Task: estimate the LAK with a full core hole on r2SCAN geometries result for an O atom (neighbours Zn at 1.93 Å (which has 5 O), Zn at 1.97 Å (4 O), Zn at 1.98 Å (4 O), Zn at 1.98 Å (4 O)) in amorphous In-Zn oxide (In:Zn = 1:2) (defect-free, quenched sample 3, 1 eV broadening, energy scale calibrated to ZnO's measured peak) (remark: such values missed their lab check; a learned potential made the glass).
Answer: X-ray absorption peak energy Ep (O K edge, 5th of 5 peaks) 544.3 eV

Task: estimate the r2SCAN with half a core hole result for an O atom (neighbours Ga at 1.84 Å (which has 4 O), In at 2.12 Å (4 O), In at 2.16 Å (5 O)) in amorphous InGaZnO4 (cooled at 270 K/ps) (defect-free, quenched sample 7, 1 eV broadening, energy scale calibrated to ZnO's measured peak) (remark: such values missed their lab check; a learned potential made the glass).
Answer: X-ray absorption peak energy Ep (O K edge, 5th of 5 peaks) 546.5 eV

Q: What does r2SCAN with a full core hole give for an O atom (neighbours Zn at 1.93 Å (which has 4 O), Zn at 1.96 Å (4 O), Zn at 2.00 Å (4 O), In at 2.15 Å (5 O)) in amorphous ternary oxide containing indium and zinc in a mole ratio of 1 to 5 (quenched structure 3, no defects, broadening of 1 eV, energy axis shifted so the ZnO peak matches experiment) (remark: such values missed their lab check; a learned potential made the glass)?
A: The X-ray absorption peak energy Ep (O K edge, 5th of 5 peaks) is 543.7 eV.

Task: estimate the r2SCAN with half a core hole result for an O atom (neighbours Ga at 1.86 Å (which has 4 O), Ga at 1.87 Å (4 O), Ga at 1.92 Å (4 O); 2.36 Å from the defect) at an O vacancy (charge 0; the missing O was bonded to 3 Ga; nearest metals Ga at 1.6 Å, Ga at 1.8 Å, Ga at 2.1 Å, Ga at 3.1 Å and Ga at 3.3 Å) in amorphous Ga₂O₃ (broadening of 1 eV, energy axis shifted so the ZnO peak matches experiment) (remark: such values missed their lab check; a learned potential made the glass).
Answer: X-ray absorption peak energy Ep (O K edge, 5th of 6 peaks) 542.6 eV and X-ray absorption peak energy Ep (O K edge, 6th of 6 peaks) 544.1 eV